Simulation summary

Q: What does RPBE//r2SCAN+rVV10 give for the reaction SbH3(g) → SbH2* + H* (dissociative adsorption) at two neighbouring atoms of a step's edge (bare Si and bare Si) on Si(001)-(2×1) with SB steps lacking rebonded edge atoms and H passivation away from the reaction site (4.73 nm² simulation cell) (remark: not checked against measurements)?
A: The reaction energy ΔE, separated reactants → product is -2.01 eV.

Task: estimate the HSE06 on r2SCAN geometries result for an In atom (bonded to 6 O at 2.12 to 2.26 Å) in amorphous indium-zinc oxide (1:2 In:Zn) (pristine, quenched model 4) (remark: such values missed their lab check, which had only other elements; a learned potential made the glass).
Answer: ¹¹⁵In NQCC (C_Q) -179 MHz

Q: What does hybrid DFT (HSE06) give for Al on Si's site next to La on Hf's site in HfSiO4 (space group I41/amd) (charge -1, spin 1/2, about C1 symmetry, nucleus: La with 8 O at 2.30 to 2.48 Å, part of the defect, 4.8 Å from the atom with the most spin) (remark: the isotropic part lacks core polarization)?
A: The smallest-magnitude principal value of the ¹³⁹La hyperfine tensor is 16.3 MHz, the lanthanum-139 principal hyperfine constant A2 (second largest in magnitude) is 16.3 MHz and the ¹³⁹La A-tensor principal component (largest in magnitude) is 51.8 MHz.

Task: estimate the BEEF-vdW on rev-vdW-DF2 geometries result for an ordered monolayer of the sulfonic acid C10H5F17O3S (R-SO3H → RSO3* + H*, R = 1H,1H,2H,2H-perfluorodecyl, H* on a surface anion) on uncoated MgO(100) substrate (coverage 3.79 molecules nm⁻², 2 per surface cell) (remark: this kind of calculation missed its lab check; such changes were mostly too negative).
Answer: ΔWF upon coating (vacuum-level offset, band bending not included) 2.57 eV

Q: What does DD-PBE0 on HSE06 geometries give for C on N's site next to Si on N's site in β-Si3N4 (space group P63/m) (charge +1, spin 1/2, on the N site with 3 Si at a mean 1.73 Å and the N site with 3 Si at a mean 1.73 Å, about C1 symmetry, nucleus: N with 3 Si at 1.70 to 1.76 Å, 2.81 Å from the atom with the most spin) (remark: this charge is never the stable one)?
A: The ¹⁴N isotropic hyperfine coupling constant is 13.2 MHz, the ¹⁴N anisotropic hyperfine constant b (A∥ = a + 2b) is 5.76 MHz, the quadrupolar coupling constant CQ for nitrogen-14 is -1.72 MHz and the spin-up minus spin-down electron count in the atom's Voronoi cell is 0.102 electrons.

Q: What does r2SCAN ΔSCF on r2SCAN+rVV10 geometries give for a C atom (in CO; bonded to O, and to Cu of the surface) of the adsorbed product of the step CoCp(CO)2 → Co(C5H5)(CO)* + CO* on clean (110) surface of copper (coverage 0.93 × 10¹⁴ cm⁻²) (remark: not checked against measurements; the product may have lower forms)?
A: The vacuum-referenced C 1s binding-energy shift ΔEb (adsorbate-free work function φ added) from C attached to O and Co in gaseous (η⁵-C₅H₅)Co(CO)₂ is -2.21 eV, the initial-state part of the C 1s shift (relative to C bonded to O and Co in gaseous CoCp(CO)2, after adding the adsorbate-free surface's work function) is 1.04 eV and the final-state (screening) part of the C 1s shift (relative to C bonded to O and Co in gaseous CoCp(CO)2, after adding the adsorbate-free surface's work function) is -3.25 eV.

Q: What does HSE06-D3(BJ) on r2SCAN+rVV10 geometries give for a bilayer of MoSiGeN4 (N-Si-N-Mo-N-Ge-N from the bottom) in AbBcBbA AcCbCcA stacking (sites lettered from the bottom, anions in capitals) (remark: not checked against measurements; sensitive to the layer spacing, which this method didn't relax)?
A: The energy relative to the AbBcBbA BaAcAaB stacking is 121.92 meV per unit cell.

Task: estimate the rev-vdW-DF2//r2SCAN+rVV10 result for the ligand transfer F* + AlCl(CH3)2 → Cl* + AlF(CH3)2, which hands Cl to a top Sc atom (originally bonded to 5 F; already with 1 Cl in place of as many F) on ScF₃(100) at its fivefold site (in-plane supercell area: 1.62 nm2) (remark: r2SCAN+rVV10 missed its lab check on barriers; a higher saddle may lie on the way; a lower path may exist; a more strongly bound state lies off this path; other bonds change too; the saddle covers only part of the step; the saddle may be that of another motion).
Answer: Ea,overall (largest rise from any state to a later one, incl. desorption) 2.10 eV

Q: What does LAK on r2SCAN geometries give for an In atom (bonded to 4 O; 3.57 Å from the defect) at interstitial H (charge +1; as a hydroxyl; nearest metals Ga at 2.4 Å, Ga at 2.5 Å, Ga at 3.2 Å, Ga at 3.2 Å and In at 3.5 Å) in amorphous InGaZnO_x (In/Ga/Zn molar ratio 2/3/1) (remark: such values missed their lab check, which had only other elements; a learned potential made the glass; includes a lasting rearrangement of the glass; the sign means little, as η is near 1)?
A: The ¹¹⁵In NQCC (C_Q) is 199 MHz.

Task: estimate the DFT (r2SCAN) result for the (111) face of TiSrO₃ (space group Pm-3m) (cubic perovskite structure, 15.8 Å slab, relaxed in the 1×1 cell, a cut that shares one atomic plane's atoms between the two sides, with O outermost on one side and Sr and O on the other, on the side cut with Sr and O outermost, for the Sr atom 0.24 Å below the outermost atom) (remark: in r2SCAN the structure is unstable, or nearly so, even before it's strained; may depend on the slab's thickness).
Answer: out-of-plane displacement Δz from the bulk site (positive outward) -0.01 angstrom, lateral atomic relaxation from the bulk-truncated position 0.39 angstrom, q_Bader 1.63 e and minimum Sr-O distance 2.302 angstrom

Task: estimate the DFT (r2SCAN) result for Sr-doped antipolar orthorhombic Pbca ZrO₂ with 6.25% Sr on the cation sites and 3.12% charge-compensating O vacancies on the O sites (0% biaxial strain relative to the polar phase's (111) plane, lowest-energy orientation for this phase, one Zr₃₀Sr₂O₆₂ SQS cell) (remark: not checked against measurements).
Answer: shortest lattice parameter of the pseudocubic cell 5.065 angstrom, second-longest pseudocubic lattice parameter 5.184 angstrom and longest pseudocubic lattice parameter 5.291 angstrom

Task: estimate the r2SCAN+rVV10 result for Hf₀.₂₅Zr₀.₇₅O₂:Sc (6.25 cat%) in the monoclinic P21/c phase with compensating V_O on 1.56% of sites (fully relaxed, single Zr₂₃Hf₇Sc₂O₆₃ SQS) (remark: not checked against measurements).
Answer: relative energy (polar Pca2_1 phase = 0) -37.9 meV per formula unit

Q: What does r2SCAN+rVV10 give for Ru(EtCp)2 adsorbed on amorphous Al2O3 with 7.2 F per nm² (associative (non-dissociative) adsorption at 0.45 nm⁻²) (remark: not checked against measurements; one small patch, and a learned potential made the glass; the surface is metastable, as it has a lower form)?
A: The adsorption energy (negative if bound) is -1.27 eV.

Q: What does rev-vdW-DF2 give for the reaction CCHCHCHCHC* → 2 CHCHC* on Si-terminated Mo5Si3(110) (remark: this method missed its lab check)?
A: The activation energy from the adsorbed reactant is 1.54 eV.

Q: What does HISS give for a complex of a silicon vacancy defect and boron replacing carbon in 4H-SiC (Si on h and C on k, m = 1 μB at charge 0, m = 2 μB at charge -1, q = 0 in a metastable configuration) (remark: the same atoms are lower as another defect; may be a broken-symmetry spin state; such values missed their lab check)?
A: The Eem^vert (e⁻ capture, initial q = 0) is 1.85 eV, the vertical excitation energy from the defect level to the CBM, initial charge state -1 is 2.46 eV, the Eem for hole capture at q = -1 (vertical, if radiative) is 1.22 eV and the vertical photoionisation energy for hole release from charge state 0 is 1.84 eV.

Q: What does HSE06 on r2SCAN geometries give for a Ga atom (bonded to 4 O; 3.34 Å from the defect) at interstitial H (charge -1; as a hydroxyl; nearest metals Ga at 2.4 Å, Ga at 2.5 Å, Ga at 2.7 Å, Ga at 3.3 Å and Ga at 3.3 Å) in amorphous Ga₂O₃ (remark: such values missed their lab check; a learned potential made the glass; metals trap two of the electrons; includes a lasting rearrangement of the glass)?
A: The NQCC C_Q for Ga-71 is -20.1 MHz.